First-principles data

formula, space group, system, functional, remark, substitution energy [eV]
chalcopyrite magnesium silicon arsenide, -, "Pd_Mg, 1 in 16", r2SCAN, -, 1.75
tantala (Ta2O5), Cmmm, "Gd_Ta, 1 in 12", PBEsol, -, 3.82
Bi2Ca2Se5, P-3m1, "Lu_Ca, 1 in 8", rVV10, -, 0.72
rock-salt BaO, Fm-3m, "H substituting for O, 1 in 16", HSE06, doubtful: it includes the strain energy of another functional's geometry, 4.82
Ti3Pd4Ag, Pmma, "Zn substituting for Pd (site 2 of 2), 1 in 16", PET-OMat-S (machine-learned potential), -, 0.71
Na2TaBiO6, R3, "Pb substituting for Na (site 2 of 2), 1 in 8", BLYP, -, 0.97
D019 Ti3In, P63/mmc, "W substituting for Ti, 1 in 18", r2SCAN, -, 0.59
AgGaHg2Se4, I-42m, "In_Hg, 1 in 8", N12, -, -0.23
AgAl3Cu4, Pmma, "Au_Ag, 1 in 4", HSE06, -, -0.58
rock-salt InN, Fm-3m, "Ga substituting for In, 1 in 16", HSE06, -, -0.19
Ba5SbP2, Fmmm, "Te substituting for P, 1 in 8", PBEsol, -, -0.42
BIrNSr, P4/nmm, "P_N, 1 in 8", r2SCAN, -, 1.91
KSrRhH6, F-43m, "Pt substituting for Rh, 1 in 8", r2SCAN+D3(BJ)-ATM, -, 0.72
Mg3Pb5S7Se, Cm, "Te_S (site 7 of 7), 1 in 21", optPBE-vdW, doubtful: it includes the strain energy of another functional's geometry, 1.14
perovskite zinc metagermanate, Pnma, "Si_Zn, 1 in 8", HSE06, doubtful: it includes the strain energy of another functional's geometry, 2.71
ordered In0.5Al0.5N, Cm, "Zn_Al (site 2 of 3), 1 in 8", r2SCAN, -, 4.30
NaCoNi2O6, C2/m, "Cl substituting for O (site 1 of 2), 1 in 30", SOGGA, doubtful: it includes the strain energy of another functional's geometry, 1.30
MoNi4Si9Ti, Cm, "Co_Ni (site 4 of 4), 1 in 12", PBEsol, -, -0.55
kesterite Cu2GeTe4Zn, -, "Rh_Cu (site 2 of 2), 1 in 8", r2SCAN, doubtful, 0.77
ZrMoN2, P-6m2, "F substituting for N (next to 3 Mo and 2 Zr), 1 in 16", r2SCAN+SOC, -, -2.68
La4Au3Ag, Pm, "Cd substituting for Ag, 1 in 4", HSE06, -, 0.12
Ag2ZnSiS4, Pc, "As substituting for S (site 2 of 4), 1 in 16", LDA, doubtful: it includes the strain energy of another functional's geometry, 2.14
CaO10V4, Pm, "Zr_V (site 1 of 4), 1 in 8", PBEsol, -, -1.95
zinc-blende cadmium sulphide, F-43m, "Se_S, 1 in 16", TPSS, -, 0.06